{"formula": "C8H14CdCl2N6O2", "sg": "P-1, no. 2", "xc": "r²SCAN + spin-orbit coupling", "valence-band spin splitting [meV]": 0.00, "valence-band spin-splitting coefficient α [eV Å]": 0.00, "conduction-electron spin splitting [meV]": 0.00, "conduction band spin splitting parameter αc [eV Å]": 0.00}
{"formula": "Ge2HfIr2Li2Ti", "sg": "P-4m2, no. 115", "xc": "r²SCAN + spin-orbit coupling", "valence-band spin splitting [meV]": 10, "valence-band spin-splitting coefficient α [eV Å]": 0.16, "conduction-electron spin splitting [meV]": 0.00}
{"formula": "AgAuBaGeSe4", "sg": "C2, no. 5", "xc": "r²SCAN + spin-orbit coupling", "valence-band spin splitting [meV]": 0.00, "valence-band spin-splitting coefficient α [eV Å]": 0.10, "conduction-electron spin splitting [meV]": 5, "conduction band spin splitting parameter αc [eV Å]": 0.16}
{"formula": "Ba3HfO9Zr2", "sg": "P-3m1, no. 164", "xc": "r²SCAN + spin-orbit coupling", "valence-band spin splitting [meV]": 0.00, "valence-band spin-splitting coefficient α [eV Å]": 0.00, "conduction-band split-off energy [eV]": 0.13, "conduction-electron spin splitting [meV]": 0.00, "conduction band spin splitting parameter αc [eV Å]": 0.00}